DFT results

| compound | symmetry | functional | remark | result | experiment |
|---|---|---|---|---|---|
| CuMgMnPtSe4 | P-1 | r2SCAN+rVV10 | - | theoretical density 6.88 g/cc; decomposition energy (negative if stable) 181 meV per atom; cohesive energy of the solid 3.88 eV atom⁻¹; density of states at the Fermi level 0.10 per eV per atom | - |
| CaSO4 | P3121 | r²SCAN | - | incompressibility 66 GPa | CaSO4 (anhydrite, Cmcm): bulk modulus 54.9 GPa (single crystal, 298 K, adiabatic) |
| rocksalt scandium antimonide | Fm-3m | GGA-PBEsol | - | calculated VBM–CBM gap 0.00 eV | - |
| Ni3BiN | I-4m2 | r2SCAN+rVV10 | the magnetic order is undecided | largest atom-resolved magnetic moment 0.25 Bohr magnetons; net magnetization 0.07 T; absolute value of the spin polarization at EF 15 %; E(lowest non-FM order) − E(FM) 0.0 meV per magnetic atom | - |
| ZnGeO2 | P2_12_12_1 | r²SCAN | - | theoretical density 4.87 g/cc; decomposition energy (negative if stable) 64 meV per atom; cohesive energy of the solid 4.23 eV atom⁻¹ | - |
| YIn3N4 | R3m | r²SCAN | - | magnetic moment 0.00 μ_B/atom | - |
| CsKAuBi | Ama2 | r2SCAN+rVV10 | - | theoretical density 6.15 g/cc; decomposition energy (negative if stable) 25 meV per atom; cohesive energy of the solid 2.50 eV atom⁻¹ | - |
| Bi2InTe3 | R-3m | r2SCAN+rVV10 | - | E_f -0.26 eV atom⁻¹ | - |
| GaCr2VN2 | Cmcm | r²SCAN | - | E_f -0.73 eV atom⁻¹ | - |
| Sr3La2As4 | P2_1/c | r²SCAN | - | magnetic moment 0.00 μ_B/atom | - |
| Cu8In6RhSnO16 | P1 | r²SCAN | the magnetic order is undecided | magnetic moment 0.03 μ_B/atom | - |
| SbI2Cl | Pnma | r2SCAN+rVV10 | - | mean atomic volume 38.3 Å^3/atom | - |